DFT results

BeAl₂SiAs₄ (Pc)
functional: DD-r2SCANH with spin-orbit coupling
calculated band gap: 1.86 eV

spinel CdAl₂S₄
functional: HSE06 hybrid DFT
calculated band gap: 3.54 eV
measured: CdAl2S4 (tetragonal, I-4): band gap 4.2 eV (approximate)

SmBr2F (R3m)
functional: rev-vdW-DF2
remark: 4f levels left out
calculated band gap: 3.56 eV

VNi₅ (P2/m)
functional: HSE06 hybrid DFT
calculated band gap: 0.00 eV

CuMg2AlSe4 (Pmn21)
functional: HSE06 hybrid DFT
calculated band gap: 2.83 eV

Bi₂Cd₃OF₁₀ (Pm)
functional: DD-r2SCANH with spin-orbit coupling
calculated band gap: 4.85 eV

RbKCuP (Pbcm)
functional: HSE06 hybrid DFT
calculated band gap: 1.92 eV

Y3Bi(CN2)6 (R3)
functional: HSE06 hybrid DFT
calculated band gap: 4.34 eV

NaCu3Zr2O6 (C2/m)
functional: HSE06 hybrid DFT
calculated band gap: 3.64 eV

La₁₅MoO₁₆Se₄S₈ (Pmm2)
functional: HSE06 hybrid DFT
calculated band gap: 2.19 eV

BaLuHO₂ (P4/mmm)
functional: DD-RSH-CAM with spin-orbit coupling
calculated band gap: 4.77 eV

In₂TeSe₂ (I4₁md)
functional: HSE06 hybrid DFT
calculated band gap: 2.20 eV